DFT results

In experiments on MgO (Fm-3m), the electron affinity is 1.2 eV.
Q: What does DFT-PBEsol give for the (110) surface of MgO [Fm-3m] (6.0 Å film)?
A: The electron affinity (EA) is 2.95 eV.

Task: estimate the PBE+D3(BJ) result for InGa3P4 (0 1 0) [Cm, No. 8] (3.9 Å film).
Answer: electron affinity (EA) 3.68 eV

Task: estimate the PBE0@PBE result for CdZnS2 (11-20) [P3m1, No. 156] (5.9 Å film).
Answer: electron affinity (EA) 3.13 eV

Q: What does PBE+D3(BJ) give for an isolated sheet of ZnGeBr6 [R3, No. 146] (2 layers) (remark: doubtful: the reference from which the result counts may be unsound)?
A: The electron affinity (EA) is 5.50 eV.

Task: estimate the DFT-PBEsol result for an isolated sheet of Pt4SSe7 (remark: doubtful).
Answer: electron affinity (EA) 4.37 eV

Q: What does HSE06@PBE give for KAlTe2 (1 0 1) [I4/mcm, No. 140] (5.3 Å film)?
A: The electron affinity (EA) is 1.96 eV.

Task: estimate the PW91 result for Ca2Ge2Se3Te3 (0 1 0) [Cm, No. 8] (9.6 Å film).
Answer: electron affinity (EA) 3.90 eV

Q: What does PW91 give for Pb3SSeTe (11-20) [P3m1, No. 156] (8.7 Å film)?
A: The electron affinity (EA) is 3.67 eV.

Q: What does DFT (LDA) give for an isolated sheet of Ge2SSe [Pmc2_1, No. 26] (3 layers) (remark: doubtful)?
A: The electron affinity (EA) is 3.97 eV.

Task: estimate the DFT (LDA) result for a sheet of AlIn5Te3Se3 (remark: doubtful).
Answer: electron affinity (EA) 4.45 eV

Q: What does r²SCAN+rVV10 give for an isolated sheet of SnPtSe4 [P2/m, No. 10] (1 layer)?
A: The electron affinity (EA) is 4.75 eV.

Task: estimate the DFT-HSE06 result for an isolated sheet of Ge4SeS3.
Answer: electron affinity (EA) 3.05 eV